Relaxed structures from a DFT study of Re on Al's site in Al7BN8 (Cm)

They can include metastable forms and reference structures, such as a clean host or a free molecule. Learned potentials proposed many of the starting structures, and made any amorphous part.

A periodic cell (Al41B6N48Re, charge +1, atomic moments summing to 0.9 μB), relaxed in r2SCAN with forces of up to 0.48 eV/Å left:
96
Lattice="9.7657 0 0.0055 4.8829 -9.1373 0.0027 -0.0177 0 -10.5579" pbc="T T T"
Re 10.202 -9.136 -10.514
Al 5.01 -6.106 -10.543
N 12.897 -6.084 -10.539
N 8.015 -3.059 -10.54
Al 9.893 -3.035 -10.539
N 3.175 -0.003 -10.497
Al 9.716 -0.002 -10.548
N 5.472 -7.655 -9.635
Al 7.366 -7.65 -9.63
Al 12.287 -7.529 -9.596
N 10.37 -7.437 -9.581
Al 2.47 -4.604 -9.643
N 5.476 -4.565 -9.635
N 10.36 -4.577 -9.632
Al 7.352 -4.539 -9.64
N 5.487 -1.701 -9.586
Al 7.402 -1.612 -9.599
Al 2.485 -1.493 -9.632
N 10.355 -1.486 -9.632
Al 4.938 -4.591 -7.856
Al 9.821 -4.551 -7.853
N 7.9 -7.736 -7.788
Al 4.955 -7.608 -7.845
Al 9.795 -7.6 -7.797
N 12.8 -7.489 -7.78
N 3.022 -4.702 -7.801
N 7.906 -4.442 -7.799
N 7.917 -1.655 -7.783
Al 4.914 -1.542 -7.802
Al 9.837 -1.533 -7.842
N 3.02 -1.409 -7.79
N 5.532 -6.094 -6.992
Al 7.368 -6.085 -6.973
N 10.582 -6.079 -7.006
B 12.214 -6.08 -6.982
Al 2.485 -3.059 -6.976
N 5.699 -3.062 -7.008
B 7.331 -3.064 -6.986
N 10.415 -3.047 -6.989
N 0.82 -0.001 -7.013
B 2.44 -0.004 -6.987
N 5.53 -0.002 -7.017
Al 7.375 -0.004 -6.984
N 12.742 -6.088 -5.397
N 7.859 -3.056 -5.4
N 2.981 -0.004 -5.405
Al 4.875 -6.096 -5.277
N 8.016 -6.093 -5.252
Al 9.89 -6.079 -5.254
Al 5.007 -3.063 -5.256
N 3.134 -3.049 -5.255
Al 9.758 -3.046 -5.274
Al 0.123 -0.002 -5.261
Al 4.878 -0.002 -5.283
N 8.012 -0.003 -5.262
N 5.499 -7.594 -4.362
Al 7.374 -7.588 -4.375
N 10.381 -7.636 -4.374
Al 12.264 -7.644 -4.383
N 5.495 -4.602 -4.356
Al 7.375 -4.607 -4.364
Al 2.492 -4.537 -4.367
N 10.378 -4.539 -4.353
Al 2.49 -1.555 -4.378
N 5.499 -1.505 -4.376
Al 7.382 -1.5 -4.385
N 10.381 -1.546 -4.36
Al 4.982 -7.628 -2.586
Al 9.807 -7.576 -2.618
Al 4.955 -4.566 -2.588
Al 9.837 -4.575 -2.585
Al 4.923 -1.566 -2.62
Al 9.867 -1.514 -2.584
N 12.83 -7.753 -2.539
N 7.913 -7.497 -2.521
N 7.919 -4.695 -2.517
N 3.037 -4.45 -2.52
N 3.029 -1.648 -2.523
N 7.949 -1.392 -2.541
N 5.791 -0.002 -1.875
B 7.4 -0.005 -1.859
N 5.707 -6.09 -1.743
B 7.326 -6.083 -1.721
N 10.424 -6.099 -1.719
Al 12.271 -6.105 -1.704
B 2.443 -3.061 -1.723
N 10.59 -3.05 -1.739
N 5.54 -3.042 -1.721
Al 7.388 -3.04 -1.706
N 0.664 -0.002 -1.695
Al 2.523 -0.003 -1.678
N 7.84 -6.09 -0.123
N 2.958 -3.053 -0.127
N 7.753 -0.002 -0.113
Al 9.715 -6.015 -0.027
Al 4.832 -3.124 -0.029

A periodic cell (Al41B6N48Re, charge +3, atomic moments summing to 0.9 μB), relaxed in r2SCAN with forces of up to 0.77 eV/Å left:
96
Lattice="9.7657 0 0.0055 4.8829 -9.1373 0.0027 -0.0177 0 -10.5579" pbc="T T T"
Al 5.008 -6.081 -10.535
N 12.897 -6.083 -10.537
N 8.015 -3.059 -10.539
Al 9.892 -3.06 -10.532
Al 0.038 -0.002 -10.531
N 3.14 -0.003 -10.494
N 5.474 -7.637 -9.627
Al 7.34 -7.593 -9.601
N 10.391 -7.571 -9.621
Al 12.352 -7.549 -9.618
Al 2.483 -4.609 -9.629
N 10.372 -4.602 -9.626
N 5.489 -4.54 -9.629
Al 7.366 -4.534 -9.626
Al 2.458 -1.55 -9.603
N 5.509 -1.569 -9.626
Al 7.468 -1.594 -9.621
N 10.357 -1.503 -9.624
N 7.912 -7.731 -7.799
Al 4.955 -7.606 -7.829
Al 9.802 -7.613 -7.777
N 12.801 -7.502 -7.796
N 3.028 -4.712 -7.795
Al 4.942 -4.59 -7.85
Al 9.825 -4.552 -7.846
N 7.912 -4.431 -7.792
N 7.917 -1.643 -7.798
Al 4.921 -1.528 -7.781
Al 9.838 -1.535 -7.826
N 3.031 -1.413 -7.801
N 5.538 -6.091 -6.99
Al 7.373 -6.072 -6.97
N 10.588 -6.089 -7.023
B 12.214 -6.081 -6.987
Al 2.49 -3.071 -6.973
N 5.705 -3.051 -7.026
B 7.332 -3.063 -6.99
N 10.42 -3.049 -6.987
N 0.826 -0.001 -7.013
B 2.437 -0.003 -6.984
N 5.534 -0.002 -6.998
Al 7.378 -0.004 -6.976
N 12.735 -6.098 -5.391
N 7.852 -3.046 -5.393
N 2.976 -0.003 -5.411
Al 4.866 -6.088 -5.28
N 8.028 -6.091 -5.255
Al 9.903 -6.078 -5.265
N 3.145 -3.051 -5.258
Al 5.021 -3.064 -5.268
Al 9.748 -3.054 -5.277
Al 0.115 -0.002 -5.262
Al 4.875 -0.003 -5.269
N 8.011 -0.003 -5.255
Al 12.267 -7.657 -4.371
N 5.482 -7.59 -4.368
Al 7.35 -7.579 -4.41
N 10.385 -7.636 -4.361
N 5.496 -4.6 -4.356
Al 7.375 -4.605 -4.37
Al 2.493 -4.539 -4.373
N 10.379 -4.542 -4.353
Al 2.465 -1.564 -4.413
N 10.364 -1.55 -4.366
N 5.501 -1.506 -4.362
Al 7.384 -1.486 -4.373
Al 9.719 -7.488 -2.669
Al 4.835 -1.654 -2.671
Al 5.041 -7.604 -2.587
Al 4.956 -4.568 -2.59
Al 9.838 -4.573 -2.588
Al 9.924 -1.537 -2.585
N 12.856 -7.796 -2.488
N 7.854 -7.461 -2.537
N 7.919 -4.688 -2.515
N 3.038 -4.457 -2.518
N 2.968 -1.684 -2.54
N 7.974 -1.349 -2.49
Al 2.519 -0.003 -1.75
N 5.253 -0.003 -1.812
B 7.845 -0.002 -1.757
N 5.708 -6.071 -1.725
B 7.315 -6.061 -1.73
N 10.427 -6.109 -1.719
Al 12.274 -6.104 -1.696
B 2.431 -3.083 -1.734
N 10.59 -3.07 -1.722
N 5.544 -3.033 -1.722
Al 7.391 -3.04 -1.699
N 0.68 -0.002 -1.694
N 7.846 -0.003 -0.164
N 7.864 -6.097 -0.11
N 2.981 -3.047 -0.113
Al 9.74 -6.022 -0.027
Al 4.856 -3.119 -0.029
Re 5.097 -0.001 -0.05

A periodic cell (Al41B6N48Re, charge +3, atomic moments summing to 0.9 μB), relaxed in r2SCAN with forces of up to 0.56 eV/Å left:
96
Lattice="9.7657 0 0.0055 4.8829 -9.1373 0.0027 -0.0177 0 -10.5579" pbc="T T T"
N 12.895 -6.083 -10.534
N 8 -3.011 -10.535
Al 9.873 -3.032 -10.533
N 3.123 -0.002 -10.547
Re 7.463 -7.573 -9.65
N 10.366 -7.571 -9.665
N 5.534 -7.62 -9.622
Al 12.263 -7.57 -9.648
Al 2.485 -4.594 -9.63
N 10.365 -4.568 -9.615
N 5.485 -4.529 -9.63
Al 7.347 -4.432 -9.595
Al 2.444 -1.546 -9.594
N 5.448 -1.536 -9.617
Al 7.343 -1.538 -9.626
N 10.352 -1.474 -9.614
N 8.085 -7.246 -8.006
Al 9.979 -7.536 -7.858
Al 4.927 -4.558 -7.851
Al 4.939 -7.613 -7.775
N 12.803 -7.502 -7.807
N 3.03 -4.697 -7.793
Al 9.819 -4.526 -7.84
N 7.901 -4.322 -7.779
N 7.875 -1.616 -7.79
Al 9.769 -1.557 -7.847
Al 4.935 -1.493 -7.831
N 2.981 -1.396 -7.735
N 10.377 -9.092 -7.003
Al 12.232 -9.127 -6.968
N 5.529 -6.078 -6.989
N 10.616 -6.034 -6.994
B 12.224 -6.038 -6.961
N 5.674 -3.022 -7.009
B 7.314 -2.993 -6.986
N 10.406 -3.029 -6.974
N 0.825 -0.049 -6.975
Al 7.341 -5.882 -6.941
Al 2.47 -3.109 -6.943
B 2.284 -0.414 -6.756
N 12.73 -6.083 -5.39
N 7.837 -3.023 -5.388
N 2.929 -0.058 -5.415
Al 4.854 -6.078 -5.262
N 8.003 -6.077 -5.264
Al 9.882 -6.073 -5.25
Al 9.733 -3.036 -5.258
Al 4.855 0 -5.282
N 12.861 -9.129 -5.248
N 3.116 -3.055 -5.236
Al 4.993 -3.04 -5.249
Al 0.067 -0.005 -5.207
N 5.474 -7.587 -4.364
Al 7.34 -7.575 -4.412
N 10.336 -7.635 -4.369
Al 12.223 -7.637 -4.369
N 5.484 -4.586 -4.356
Al 7.359 -4.576 -4.366
Al 2.47 -4.54 -4.351
N 5.463 -1.486 -4.36
Al 7.342 -1.482 -4.359
N 10.357 -4.532 -4.347
Al 2.463 -1.608 -4.314
N 10.358 -1.544 -4.331
Al 4.921 -7.619 -2.595
Al 9.824 -7.585 -2.594
Al 9.828 -4.567 -2.579
Al 4.929 -4.527 -2.591
Al 4.946 -1.528 -2.583
Al 9.807 -1.51 -2.566
N 12.779 -7.739 -2.523
N 7.889 -7.467 -2.543
N 7.895 -4.702 -2.523
N 3.019 -4.426 -2.506
N 3.026 -1.644 -2.495
N 7.898 -1.378 -2.514
B 7.283 -6.066 -1.905
Al 7.348 -9.133 -1.778
N 10.571 -9.122 -1.756
B 12.21 -9.126 -1.758
N 5.702 -6.081 -1.762
N 5.525 -9.119 -1.706
N 10.419 -6.081 -1.726
Al 12.26 -6.085 -1.711
B 2.43 -3.05 -1.712
N 5.525 -3.034 -1.707
Al 7.36 -3.03 -1.699
N 10.572 -3.035 -1.724
N 12.727 -9.123 -0.104
N 7.902 -6.014 -0.117
N 2.967 -3.032 -0.097
Al 5.003 -6.022 -0.019
Al 9.849 -6.039 -0.009
Al 4.865 -3.03 0.002
Al 5.128 -0.004 0
Al 9.72 -0.039 -0.019

A periodic cell (Al41B6N48Re, charge -1, atomic moments summing to 2.5 μB), relaxed in r2SCAN with forces of up to 0.21 eV/Å left:
96
Lattice="9.7657 0 0.0055 4.8829 -9.1373 0.0027 -0.0177 0 -10.5579" pbc="T T T"
Al 4.871 -3.046 -10.552
Al 4.867 -9.128 -10.547
Al 4.959 -6.088 -10.526
N 12.844 -6.098 -10.537
N 8 -3.052 -10.533
Al 9.872 -3.041 -10.543
N 5.469 -7.613 -9.624
N 10.258 -7.588 -9.639
Al 12.2 -7.58 -9.633
Al 2.468 -4.599 -9.644
N 5.474 -4.551 -9.649
Al 7.374 -4.607 -9.637
N 10.353 -4.588 -9.644
N 5.497 -1.552 -9.632
Al 7.373 -1.558 -9.648
Al 2.477 -1.49 -9.63
N 10.363 -1.492 -9.635
Re 7.547 -7.461 -9.502
Al 4.953 -4.583 -7.864
Al 9.788 -4.561 -7.87
Al 4.939 -1.516 -7.858
Al 9.821 -1.539 -7.856
Al 4.948 -7.609 -7.843
Al 9.811 -7.623 -7.803
N 12.777 -7.491 -7.802
N 3.026 -4.715 -7.804
N 7.89 -4.331 -7.775
N 7.914 -1.606 -7.825
N 3.026 -1.444 -7.787
N 7.929 -7.905 -7.539
Al 7.395 -6.084 -7.084
N 5.538 -6.093 -6.999
N 10.576 -6.085 -7.016
B 12.212 -6.088 -7.001
Al 2.485 -3.075 -6.983
N 10.414 -3.054 -7.004
N 5.677 -3.036 -7.025
B 7.342 -3.012 -7.016
N 0.799 -0.025 -6.996
N 5.537 -0.012 -6.982
Al 7.372 -0.001 -6.982
B 2.443 -0.059 -6.928
N 7.847 -2.99 -5.478
N 12.752 -6.107 -5.408
Al 4.886 -6.096 -5.289
N 7.997 -6.069 -5.291
Al 9.871 -6.079 -5.263
N 3.132 -3.057 -5.26
Al 9.742 -3.061 -5.286
Al 5.005 -3.044 -5.269
N 2.954 -0.063 -5.325
Al 0.102 -0.019 -5.255
Al 4.854 -0.019 -5.268
N 12.879 -9.129 -5.247
N 5.479 -7.602 -4.37
Al 7.358 -7.578 -4.41
N 10.341 -7.638 -4.362
Al 12.228 -7.64 -4.376
Al 2.523 -4.556 -4.377
N 5.494 -4.595 -4.375
Al 7.385 -4.526 -4.447
N 10.435 -4.549 -4.401
N 5.497 -1.507 -4.352
Al 7.377 -1.496 -4.359
Al 2.467 -1.599 -4.34
N 10.347 -1.568 -4.344
N 8.049 -4.272 -2.79
Al 4.904 -7.667 -2.609
Al 9.814 -7.584 -2.58
Al 5.001 -4.564 -2.589
Al 9.84 -4.509 -2.638
Al 4.955 -1.541 -2.579
Al 9.806 -1.53 -2.567
N 12.775 -7.717 -2.533
N 7.868 -7.529 -2.537
N 3.074 -4.457 -2.525
N 3.041 -1.686 -2.523
N 7.897 -1.299 -2.497
N 10.576 -9.118 -1.75
N 10.406 -6.056 -1.753
B 12.212 -9.116 -1.749
N 5.678 -6.163 -1.75
Al 12.247 -6.073 -1.717
B 2.467 -3.042 -1.706
N 5.548 -3.046 -1.708
Al 7.399 -2.982 -1.722
N 10.627 -3.032 -1.725
Al 2.479 -0.062 -1.711
N 0.641 -0.011 -1.72
B 7.197 -6.425 -1.649
N 7.863 -5.968 -0.423
N 12.734 -9.111 -0.105
N 2.991 -3.06 -0.107
Al 9.73 -6.046 -0.039
N 3.184 -0.1 -0.043
Al 5.021 -0.033 -0.002

A periodic cell (Al41B6N48Re, charge -4, atomic moments summing to 1.3 μB), relaxed in r2SCAN with forces of up to 0.29 eV/Å left:
96
Lattice="9.7657 0 0.0055 4.8829 -9.1373 0.0027 -0.0177 0 -10.5579" pbc="T T T"
Al 4.914 -9.107 -10.534
Al 5.064 -6.11 -10.539
Al 4.875 -3.056 -10.542
N 7.99 -3.072 -10.493
Al 9.857 -3.047 -10.518
Al 4.983 -0.035 -10.544
Al 12.235 -7.583 -9.662
Al 2.509 -4.611 -9.677
N 5.521 -7.626 -9.634
N 10.328 -7.613 -9.648
Al 7.401 -4.71 -9.563
N 10.409 -4.57 -9.647
N 5.48 -4.544 -9.637
N 5.5 -1.559 -9.618
Al 7.379 -1.574 -9.614
Al 2.478 -1.476 -9.619
N 10.362 -1.501 -9.619
Re 7.852 -7.357 -9.478
Al 5.022 -7.611 -7.877
Al 4.972 -4.587 -7.859
Al 9.745 -4.625 -7.898
Al 9.751 -7.607 -7.809
N 12.818 -7.497 -7.833
N 3.046 -4.713 -7.834
N 7.918 -1.589 -7.778
Al 9.825 -1.558 -7.839
N 3.028 -1.485 -7.774
Al 4.933 -1.508 -7.846
N 7.874 -4.243 -7.702
N 7.938 -7.965 -7.409
Al 7.414 -6.106 -7.192
Al 12.269 -9.096 -6.968
N 5.543 -6.091 -6.982
N 10.604 -6.096 -7.02
B 12.234 -6.101 -7.039
Al 2.482 -3.114 -6.98
N 10.406 -3.094 -6.999
N 5.671 -3.017 -6.995
B 7.346 -2.989 -6.982
N 0.787 -0.052 -6.975
N 5.554 -0.006 -6.983
B 2.442 -0.062 -6.878
N 12.746 -6.106 -5.518
N 7.858 -2.985 -5.378
Al 4.864 -6.099 -5.28
N 8.008 -6.07 -5.326
Al 9.88 -6.094 -5.28
Al 9.757 -3.071 -5.278
Al 4.977 -3.038 -5.258
N 2.965 -0.107 -5.285
Al 4.865 -0.004 -5.272
N 12.878 -9.107 -5.216
N 3.104 -3.102 -5.233
Al 0.101 -0.019 -5.242
Al 7.362 -4.577 -4.459
N 5.501 -7.607 -4.378
Al 7.387 -7.587 -4.432
N 10.384 -7.637 -4.364
N 5.483 -4.579 -4.381
N 10.396 -4.562 -4.359
Al 12.285 -7.564 -4.315
Al 2.527 -4.645 -4.318
Al 2.467 -1.623 -4.312
N 10.35 -1.574 -4.333
N 5.486 -1.502 -4.338
Al 7.367 -1.472 -4.331
N 7.915 -4.632 -2.665
Al 4.919 -7.603 -2.603
Al 9.841 -7.603 -2.583
N 7.93 -7.494 -2.605
Al 4.907 -4.573 -2.601
Al 9.834 -4.583 -2.586
Al 4.935 -1.544 -2.559
Al 9.819 -1.513 -2.55
N 12.787 -7.878 -2.458
N 3.014 -4.318 -2.454
N 3.022 -1.643 -2.505
N 7.912 -1.435 -2.489
N 5.691 -6.08 -1.787
Al 12.318 -6.099 -1.799
B 7.345 -6.01 -1.836
N 5.533 -9.121 -1.727
Al 7.376 -9.093 -1.708
N 10.464 -6.096 -1.74
N 5.538 -3.063 -1.714
Al 7.385 -3.096 -1.676
B 2.466 -3.016 -1.687
N 10.565 -3.033 -1.715
N 5.702 -0.021 -1.733
B 7.352 -0.038 -1.699
N 7.918 -5.848 -0.485
N 2.993 -3.036 -0.097
N 7.88 -0.024 -0.09
N 12.923 -6.107 -0.022
Al 9.725 -6.035 -0.018
N 3.169 -0.115 -0.049

A periodic cell (Al104B15N120Re, charge +4), relaxed in r2SCAN with forces of up to 0.11 eV/Å left:
240
Lattice="9.7746 -9.1373 5.2844 -9.7746 -9.1373 -5.2844 4.8652 -9.1373 -10.5552" pbc="T T T"
N -1.698 -16.572 -13.198
Al 0.071 -22.867 -13.144
Al 0.078 -19.798 -13.111
Al 0.102 -13.641 -13.114
N -1.882 -19.697 -13.017
Al -4.817 -16.769 -13.036
N 0.808 -21.328 -12.291
N 0.641 -18.265 -12.28
N -4.202 -15.234 -12.281
N 0.844 -15.166 -12.268
Al -2.386 -15.045 -12.2
B -2.57 -18.703 -12.04
N 2.974 -21.339 -10.683
N -1.941 -18.354 -10.698
N 2.975 -15.218 -10.678
N -1.913 -12.17 -10.672
Al -0.01 -18.299 -10.559
Al -0.011 -12.162 -10.551
N 3.185 -24.388 -10.546
Al 0.124 -21.344 -10.531
N 3.126 -18.285 -10.537
Al -4.899 -15.224 -10.547
N -1.749 -15.237 -10.524
Al 0.132 -15.217 -10.517
N 3.142 -12.161 -10.53
Al 2.491 -22.889 -9.651
N 0.59 -16.791 -9.661
Al 2.484 -16.791 -9.66
N -4.285 -16.737 -9.656
Al -2.415 -16.732 -9.651
Al 2.487 -13.657 -9.652
N 5.638 -25.885 -9.615
N 5.529 -22.819 -9.641
N 0.6 -19.788 -9.648
Al 2.485 -19.776 -9.65
N 5.5 -19.829 -9.647
N 5.489 -16.726 -9.649
N -4.274 -13.731 -9.647
Al -2.393 -13.725 -9.624
N 0.606 -13.665 -9.641
N 5.497 -13.723 -9.642
N 0.604 -10.668 -9.636
Al 2.47 -10.687 -9.644
N 5.511 -10.613 -9.628
Al 4.941 -22.852 -7.856
Al 0.073 -19.821 -7.864
Al 4.953 -19.785 -7.869
Al 9.843 -19.786 -7.854
Al 0.061 -16.751 -7.875
Al 4.947 -16.772 -7.876
Al 9.835 -16.736 -7.861
Al -4.814 -13.689 -7.866
Al 0.067 -13.715 -7.865
Al 4.944 -13.714 -7.869
Al -4.808 -10.675 -7.888
Al 4.908 -10.723 -7.863
Al 0.062 -10.642 -7.865
N 3.044 -22.983 -7.804
N 7.954 -22.622 -7.751
N 7.922 -19.904 -7.804
N 3.035 -19.68 -7.816
N 3.028 -16.888 -7.823
N -1.855 -16.643 -7.824
N 7.919 -16.621 -7.807
N 7.93 -13.854 -7.812
N -1.85 -13.828 -7.801
N 3.03 -13.577 -7.814
N -6.724 -10.754 -7.812
N 3.024 -10.791 -7.808
N -1.859 -10.517 -7.803
N 3.084 -7.527 -7.82
N -4.083 -9.124 -7.06
N 0.662 -21.329 -7.002
Al 2.5 -21.32 -6.99
N 5.707 -21.321 -7.025
B 7.351 -21.264 -6.977
N 10.443 -21.279 -6.974
N 0.82 -18.283 -7.038
B 2.45 -18.288 -7.035
N 5.541 -18.276 -7.009
Al 7.379 -18.262 -6.989
N 10.603 -18.261 -7.012
B 7.335 -15.26 -7.015
N -4.068 -15.228 -7.032
B -2.443 -15.226 -7.01
N 0.651 -15.236 -7.02
Al 2.489 -15.236 -7.028
N 5.705 -15.24 -7.035
N 10.43 -15.233 -6.985
Al 7.371 -12.286 -6.953
B -7.322 -12.191 -7.016
N -4.231 -12.172 -7.003
Al -2.39 -12.178 -6.99
N 0.814 -12.18 -7.029
B 2.439 -12.189 -7.018
N 5.539 -12.204 -6.998
Al 2.482 -9.152 -6.987
N 5.73 -9.213 -6.978
B -2.413 -9.138 -7.048
N 0.647 -9.134 -6.994
N 2.987 -18.289 -5.43
N 12.767 -18.261 -5.38
N -1.913 -15.235 -5.42
N 7.859 -15.24 -5.406
N -6.781 -12.164 -5.399
N 2.976 -12.172 -5.424
N -1.942 -9.148 -5.402
N 2.979 -6.091 -5.41
N 3.14 -21.324 -5.265
Al 5.017 -21.318 -5.266
Al 0.121 -18.282 -5.288
Al 4.886 -18.28 -5.299
N 8.02 -18.271 -5.265
Al 9.893 -18.265 -5.259
Al -0.02 -15.234 -5.313
N 3.134 -15.228 -5.302
Al 5.013 -15.234 -5.288
Al 9.755 -15.238 -5.278
Al -4.88 -12.195 -5.288
N -1.761 -12.19 -5.263
Al 0.112 -12.178 -5.282
Al 4.871 -12.197 -5.281
Al -4.557 -9.147 -5.282
Al -0.018 -9.145 -5.283
N 3.115 -9.141 -5.261
Al 0.135 -6.083 -5.265
N 8.017 -12.213 -5.244
Al 4.97 -9.16 -5.204
N -6.576 -9.098 -5.248
Al 2.484 -16.738 -4.482
Al 2.475 -13.724 -4.47
N 0.623 -19.814 -4.368
Al 2.501 -19.831 -4.396
N 5.498 -19.77 -4.371
Al 7.378 -19.754 -4.37
Al -2.401 -16.783 -4.39
N 5.493 -16.775 -4.377
Al 7.378 -16.787 -4.381
N 0.615 -16.731 -4.389
N 10.393 -16.723 -4.352
Al 12.258 -16.724 -4.361
N 10.394 -13.751 -4.356
N -4.273 -13.684 -4.369
Al -2.399 -13.687 -4.387
N 0.604 -13.733 -4.394
N 5.492 -13.695 -4.369
Al 7.377 -13.706 -4.361
Al -2.377 -10.719 -4.353
N 0.596 -10.641 -4.365
Al 2.475 -10.634 -4.374
N -4.227 -7.585 -4.37
Al -2.305 -7.579 -4.372
N 0.585 -7.641 -4.364
Al 2.473 -7.648 -4.372
N 0.611 -4.538 -4.361
Al 2.492 -4.528 -4.37
Al 7.367 -10.764 -4.306
Al -7.275 -10.696 -4.324
N -4.291 -10.691 -4.345
N 5.493 -10.708 -4.35
Re -7.136 -7.568 -4.328
Al 0.045 -16.786 -2.633
Al 9.845 -16.763 -2.579
Al 4.974 -16.72 -2.616
N 3.017 -16.574 -2.585
N 3.008 -13.886 -2.588
Al 0.041 -13.658 -2.636
Al 4.966 -13.722 -2.602
Al 9.851 -13.7 -2.581
Al 0.078 -10.669 -2.584
Al 4.945 -10.659 -2.572
Al -4.567 -7.561 -2.564
Al 0.076 -7.602 -2.576
Al 4.953 -7.626 -2.58
Al 0.094 -4.575 -2.579
N -1.84 -16.879 -2.538
N 7.919 -16.88 -2.524
N -1.849 -13.589 -2.534
N 7.928 -13.59 -2.522
N -1.845 -10.798 -2.519
N 7.927 -10.806 -2.502
N 3.033 -10.558 -2.538
N 3.035 -7.742 -2.537
N -1.859 -7.491 -2.518
N -1.819 -4.677 -2.506
N 3.037 -4.421 -2.519
B 2.349 -15.217 -2.215
Al 2.501 -18.257 -1.796
N 0.865 -15.231 -1.823
N 0.683 -18.253 -1.711
Al -2.379 -15.237 -1.717
N 5.537 -15.225 -1.712
Al 7.402 -15.227 -1.713
N 10.609 -15.234 -1.735
B 12.225 -15.198 -1.697
B -2.426 -12.194 -1.719
N 0.659 -12.197 -1.727
Al 2.49 -12.191 -1.721
N 5.699 -12.199 -1.741
B 7.352 -12.189 -1.713
Al -2.36 -9.156 -1.698
N 0.822 -9.139 -1.744
B 2.449 -9.127 -1.723
N 5.541 -9.143 -1.728
Al 7.382 -9.143 -1.706
N 0.665 -6.09 -1.722
Al 2.504 -6.092 -1.713
B -2.39 -6.035 -1.687
Al -2.361 -3.018 -1.699
N 0.841 -3.03 -1.739
Al 0.16 -15.149 -0.06
N 7.877 -12.173 -0.121
N 2.989 -9.129 -0.142
Al 5.075 -15.179 0.036
N 8.02 -15.211 0.019
Al 0.002 -12.169 -0.011
N 3.162 -12.175 -0.003
Al 5.047 -12.159 0.019
Al 9.778 -12.177 -0.004
Al 0.14 -9.138 0.016
Al 4.889 -9.128 -0.009
N 8.025 -9.133 0.014
Al 0.012 -6.09 -0.004
N 3.144 -6.089 0.007
Al 5.018 -6.094 0.012
Al 0.144 -3.051 0.013
Al -0.022 -0.06 -0.039
N 3.11 -15.178 0.169
Al 7.437 -13.707 0.933
Al 2.515 -10.659 0.897
N 5.509 -10.619 0.921
Al 7.39 -10.615 0.909
Al 2.504 -7.578 0.901
N 5.5 -7.636 0.916
Al 2.51 -4.616 0.908
N 5.547 -13.688 0.952
Al 2.513 -13.519 1.028
Al 9.86 -10.65 2.685
N 7.952 -10.514 2.758
B 7.348 -9.129 3.528
